Formula & Space group & Case & Theory & Remark & Result \\
\hline
otherwise clean Si(001)-2×1, strained by −1.5% in its plane & - & reaction GeH3* → GeH2* + H* (decomposition of an adsorbed fragment; the group's H moves to a surface Si atom that is three or more bonds from its site, and its Ge atom bonds to a surface Si atom that is bonded to its site) at the two atoms of one dimer (Si-GeH3 and Si-H), 2.29 nm² cell & r2SCAN+rVV10 & a bare dimer is flat rather than buckled in some state; other bonds change too; the path was followed in a higher electronic state & new H-Si bond length in the product 1.49 Å; new Ge-Si bond length in the product 2.39 Å \\
RuAl (ruthenium aluminide) & Pm-3m & free-standing (111) slab, 1.12 nm thick,, 13 atomic layers, Al-terminated on both sides, T = 300 K, transport along [10-1] & PBEsol + non-self-consistent spin-orbit coupling on rescaled r2SCAN geometries & not checked against measurements & Sharvin conductance per unit width with EF shifted by -0.2 eV 11.6 G₀/nm; Sharvin conductance per unit width with EF shifted by -0.1 eV 10.5 G₀/nm; Sharvin conductance per unit width with EF shifted by +0.1 eV 8.76 G₀/nm; Sharvin conductance per unit width with EF shifted by +0.2 eV 7.54 G₀/nm \\
Ir_3 cluster on the clean wurtzite ZnO(10-10) surface & - & most stable structure that is 3D or stands on the surface & r2SCAN+rVV10 & - & shortest Ir-Ir distance in the cluster 2.35 Å; closest contact with a surface O atom 2.02 Å; sum of the Bader charges of the cluster atoms 0.13 e; cluster net spin magnetic moment from Hirshfeld analysis 2.7 μB; adhesion energy of the cluster to the support, without cluster relaxation energy (positive = attractive) 5.14 eV \\
amorphous Al2O3 surface bearing 7.2 OH groups per nm² & - & reaction PhPO3H2 → PC6H6O3* + H* (PhPO3H2 = phenylphosphonic acid), A = 1.11 nm², P = 10 Pa & transition-state theory on HSE06-D3(BJ)//r2SCAN+rVV10 & r2SCAN+rVV10 missed its lab check on sticking probabilities; includes a surface proton's move; no saddle was found; one patch of a glass that a learned potential made; the product can fall back, so it assumes a further step that takes 1 s; the slab has a lower form & log10(net TOF / s⁻¹) at 150 °C, without competing reactions 4.3; log10(net TOF / s⁻¹) at 250 °C, without competing reactions 4.3; log10(net TOF / s⁻¹) at 350 °C, without competing reactions 4.2; log10(net TOF / s⁻¹) at 450 °C, without competing reactions 2.7 \\
a-InGaZnO4 at a low density of 5.53 g/cm³ & - & O atom (bonded to 1 In, 2 Ga and 1 Zn; to 1 In and 2 Ga without the defect; 3.40 Å from the defect) at an O vacancy holding one H (charge +1; as H on metal; the missing O was bonded to 1 Ga and 2 Zn; nearest metals Zn at 2.1 Å, Ga at 2.2 Å, Zn at 2.5 Å, Zn at 3.3 Å and Ga at 3.8 Å) & DFT (r2SCAN) & not checked against measurements; a learned potential made the glass; includes a lasting rearrangement of the glass; without the cell's charged background, about 0.2 eV higher per unit of positive charge; with the core hole its sign may differ & initial-state O 1s core-level binding energy shift relative to the O average in the defect-free film 0.65 eV; initial-state chemical shift of the O 1s XPS binding energy from the same atom's defect-free value 0.54 eV \\
Σ29 (423)[11-2] symmetrical tilt grain boundary in face-centered cubic iridium & - & - & RPBE & not checked against measurements & work of separation of the interface 3.49 J/m² \\
zinc-blende GaAs & F-43m & N on As's site next to Si on As's site, charge -1 & DFT (r2SCAN) & - & QTAIM charge of a single Ga atom 1.1 Å away from the defect centre 0.68 e; 2-atom average of the Ga net atomic charge (Bader) at 2.8 Å from the defect center 0.87 e; 2-atom average of the Ga net atomic charge (Bader) at 3.1 Å from the defect center 0.48 e; 4-atom average of the As net atomic charge (Bader) at 3.4 Å from the defect center -0.68 e; QTAIM charge of a single Ga atom 3.8 Å away from the defect centre 0.88 e; partial charge q from Bader analysis of one Ga atom 4.2 Å away from the defect center, the lower in signed value of 2 types there 0.50 e \\
NbB2 (niobium diboride) & P6/mmm & Ru_B center & DFT (r2SCAN) & - & Bader charge on Ru -1.14 e; Ru magnetic moment 0.0 μB; defect relaxation volume 14.0 Å^3; shortest Ru-B interatomic distance 1.98 Å \\
HF adsorbed on bare Nb(110) & - & coverage 0.81 per nm², intact & r2SCAN+rVV10 & at best metastable, as a reacted form is lower in r2SCAN+rVV10 & shortest interfacial F-Nb bond, adsorbate F to substrate Nb 2.37 Å; largest change in fluorine-hydrogen bond length on adsorption 0.054 Å \\
elementary step CH3NC* + O* → CH2NC* + OH* on Ru(0001) & - & - & r2SCAN+rVV10//rev-vdW-DF2 & not checked against measurements & reaction energy with each species adsorbed separately 0.78 eV \\
amorphous SiO2 surface bearing 4.1 OH groups per nm² & - & reaction O-H* + Hf(MeCp)2Me2 → O-Hf(MeCp)2Me* + CH4 (Hf(MeCp)2Me2 = dimethylbis(methylcyclopentadienyl)hafnium) at a full inhibitor layer of acetic acid (bound by AcOH + OH* → C2H3O2* + H2O; 3.4 per nm²), A = 1.45 nm², P = 10 Pa & transition-state theory on optB88-vdW//r2SCAN+rVV10 & not checked against measurements; a spectator ligand has slipped on or left its metal; one patch of a glass that a learned potential made; the slab has a lower form; with estimated vibrations & log10(net TOF / s⁻¹) at 150 °C, without competing reactions -8.2; log10(net TOF / s⁻¹) at 250 °C, without competing reactions -7.0; log10(net TOF / s⁻¹) at 350 °C, without competing reactions -6.2 \\
NH2 on acac-precovered Rh(111) (1.9 acac/nm²) & - & 1.57 nm² cell, acac: acetylacetonate & optB88-vdW//rev-vdW-DF2 & the same calculation in rev-vdW-DF2 missed its lab check on clean surfaces & formation energy referenced to gas-phase NH3 and H2 -0.55 eV \\
gas-phase reaction SeHBr → SeH + Br & - & - & PBE0-D3(BJ) & - & bond dissociation enthalpy (BDE) at 298 K 212.2 kJ/mol; reaction entropy at 298 K and 1 bar 105 J/(mol K) \\
bare NiAl(110) & - & surface Al atom (bonded to 6 Ni and 4 Al, and to O of the adsorbate; 0.1 Å above the adsorbate-free surface's top heavy atom; one of 2 alike) beside intact adsorbed O3, coverage 1.08 per nm² & RPBE ΔSCF on r2SCAN+rVV10 geometries & its lab check passed, but had no case like this; its calibration, in a metal, may not carry over; at best metastable, as a reacted form is lower & Al 2p3/2 XPS peak position on a Fermi-referenced binding-energy scale calibrated with one measured line 72.82 eV \\
Si4O5N2 (amorphous) & - & reaction Si-N + H2O → Si-OH + H-N of one molecule with one Si-N bond, N bound to 3 Si is displaced from Si with 3 O and 1 N ligands, at a single representative 1.76 Å bond forming Si–N–Si angles of 111° and 119° & r2SCAN on r2SCAN+rVV10 geometries & not checked against measurements; a learned potential made the glass & E(pre-reaction complex) − E(empty glass) − E(free molecule) -0.16 eV \\
amorphous In-Ga-Zn-O (In:Ga:Zn = 1:1:2) & - & O atom (bonded to 2 In and 1 Ga; 2.68 Å from the defect) at an O vacancy holding one H (charge -1; as H on metal; the missing O was bonded to 1 In, 1 Ga and 2 Zn; nearest metals Zn at 2.1 Å, In at 2.3 Å, Zn at 2.3 Å, Ga at 2.5 Å and Ga at 3.4 Å) & DFT (r2SCAN) & such values missed their lab check; a learned potential made the glass; metals trap two of the electrons, and in HSE06 such forms are almost never as stable as charge +1; includes a lasting rearrangement of the glass & ¹⁷O quadrupolar coupling constant C_Q -5.18 MHz; EFG asymmetry parameter η 0.49 \\
conversion of [WO2F(OH)(H2O)2] to [WO2F2(H2O)2] in water with uptake of HF and release of H2O & - & - & ωB97M-V/C-PCM//B3LYP-D4 with no outer waters & not checked against measurements, and ωB97M-V/SMD's mean absolute error on binding constants is 8.1 log units & log K value for the reaction at 25 °C 5.2 \\
WSi2 & - & step along [1-10] on the (110) surface, C11b structure, unreconstructed, one layer high, from the vicinal (2 2 -1) surface with terraces 15.6 Å wide, second lowest-energy edge termination in PBEsol at midway chemical potentials, whose least coordinated atom is Si with 5 neighbours, stoichiometric & LDA on rescaled PBEsol geometries & such dipoles came out smaller than the few measured ones & electric dipole moment of one repeat length of step (positive for work function change ΔΦ < 0) -0.209 D \\
pristine (100) facet of Cu & - & ordered monolayer of the phosphonic acid C8H19O3P (R-PO(OH)2 → RPO3* + H2, R = octyl), 3.94 molecules/nm², 1 per cell & rev-vdW-DF2 & not checked against measurements & energy change per molecule on reaction of the gas with the uncoated surface (negative if energy is released) -1.86 eV; areal reaction energy ΔE/A (uncoated surface and gas as reference, ΔE < 0 favorable) -7.4 eV/nm²; φ (uncoated substrate) 4.82 eV \\
bare Au(111) & - & ordered monolayer of the thiol C7H8S (R-SH → RS* + ½ H2, R = benzyl), 3.92 molecules per nm², 2 per cell & r2SCAN+rVV10 on rev-vdW-DF2 geometries & not checked against measurements; without the metal adatoms that real thiolates bind; without the herringbone reconstruction & energy change per molecule on reaction of the gas with the uncoated surface (negative if energy is released) -1.04 eV \\
gas-phase dissociation tBuBr → tBu + Br & - & parent molecule: tert-butyl bromide & CCSD(T)//ωB97X-D3(BJ) & not checked against measurements & bond dissociation energy at 0 K 2.98 eV \\
LuOF → LuO + F (gas phase) & - & - & CCSD(T)//ωB97X-D3(BJ) & not checked against measurements & bond dissociation energy at 0 K 5.68 eV \\
CH3NC adsorbed on Co(0001) & - & - & rev-vdW-DF2 & - & net Bader charge of the adsorbate -0.37 e; change in work function due to adsorption of one adsorbate per 0.85 nm² -0.61 eV; harmonic ν_max of the adsorbate 3015 cm⁻¹ \\
clean (110) surface of tungsten & - & reaction HfCp2Cl2 → Hf(C5H5)2Cl* + Cl* (HfCp2Cl2 = dichlorobis(cyclopentadienyl)hafnium) at a full inhibitor layer of bis(dimethylamino)dimethylsilane (bound by SiMe2(NMe2)2 → SiC4H12N* + C2H6N*; 1.3 per nm²), A = 1.48 nm², P = 10 Pa & transition-state theory on r2SCAN+rVV10 & not checked against measurements; its electronic state is in doubt; the inhibitors move aside, over an unknown barrier; with estimated vibrations & log10 of the forward prefactor in s⁻¹ at 250 °C, with the adsorbed state as the initial state 12.0; log k (base 10, k in s⁻¹) for the surface reaction from the adsorbed state at 250 °C -0.8 \\
gaseous NbMe⁺ & - & quartet, cation of: methylniobium & r2SCAN-D4//ωB97X-D3(BJ) & the doublet is spin-contaminated, so the true gap may differ much & electronic energy of the doublet relative to the quartet 0.57 eV \\
Y in place of Zr paired with a vacancy of O at the 180° domain wall on (010) in polar orthorhombic (Pca21) ZrO2 & - & with the tetragonal pattern kept and the polar layers in register, charge +1, defect at (0, 0, 0) and (0.25, -0.25, 0.25) of the non-polar parent's cell, 3-fold O site, one defect per 54 Å² of wall, wall moving with oxygen staying in its cation tetrahedron & LDA on r2SCAN+rVV10 geometries & not checked against measurements; the defect's form is only metastable; the wall slides freely from some places; uncorrected for its images' field, which can attract the wall & overall barrier to wall passage through the defect, lower-barrier direction 0.632 eV; largest overall uphill energy for the domain wall to get past the defect, harder of the two directions 0.723 eV \\
amorphous SiBCN containing 8 atomic percent hydrogen (modeled as Si28B24N54C8H10) & - & one Kr atom & r2SCAN+rVV10 & not checked against measurements; the glass is a bond-switching model; in some cells counted from a lower form of the glass & median percolation barrier for diffusion through 5 glass cells, each measured from its deepest site 2.49 eV; zero-point-corrected migration barrier (maximum along the most favorable pathway through the glass, referenced to the deepest site, median of 5 simulation cells) 2.50 eV \\
clean NiSi(010) (Pnma setting, b the shortest axis) & - & surface Si atom (bonded to 4 Ni and Si, and to C of the adsorbate; 0.2 Å above the adsorbate-free surface's top heavy atom) beside reacted AlEt3 (split into C4H10Al (on Ni) and C2H5 (on Si)), θ = 0.89 nm⁻² & r2SCAN ΔSCF on r2SCAN+rVV10 geometries & its lab check passed, but had no case like this; the thin slab distorts; the surface is metastable, as it has a lower form; other products may be lower & Si 2p3/2 XPS peak position on a Fermi-referenced binding-energy scale calibrated with one measured line 99.45 eV; ΔEB(Si 2p3/2) relative to the substrate line -0.12 eV; initial-state contribution to the Si 2p3/2 core-level shift relative to the substrate peak -0.21 eV; Si 2p3/2 XPS shift due to final-state effects, measured from the substrate's own peak 0.09 eV \\
TiSi2-type RuAl2 & - & - & rev-vdW-DF2 & - & phonon cutoff frequency ν_max, excluding LO–TO splitting 457 cm⁻¹; ZPE 0.049 eV per atom; vibrational entropy S_vib(298 K), per mol f.u. 68.2 J/(mol K) \\
TiAl3 & I4/mmm & dissolved La, rich limits set by the pure elements or spontaneous vacancies, ignoring other compounds & optB86b-vdW on r2SCAN geometries & the same calculation in r2SCAN missed its lab check & equilibrium activation energy Q for diffusion via Al vacancies in the Ti-rich limit, measured from its lowest-energy site 2.56 eV; equilibrium activation energy for diffusion by the Al vacancy mechanism, relative to its most stable site (Al-rich limit) 4.47 eV \\
Mg/V co-doped rocksalt AlN with 16.7% Mg and 8.33% V on the cation sites & - & fully relaxed Al36Mg8V4N48 supercell, one special quasi-random structure & DFT (r2SCAN) & the same calculation in r2SCAN+rVV10 missed its lab check & energy relative to the wurtzite phase 239.9 meV per formula unit \\
rutile (titanium dioxide) & - & H_i center, charge 0, spin 1/2, about C1 symmetry, nucleus: Ti with 6 O at 1.88 to 2.02 Å, 2.83 Å from the atom with the most spin & PBEsol on HSE06 geometries & hardly checked against measurements for such a metal; the orbital term is left out, and may be large & titanium-47 axial hyperfine parameter b, defined by A∥ = a + 2b -2.25 MHz \\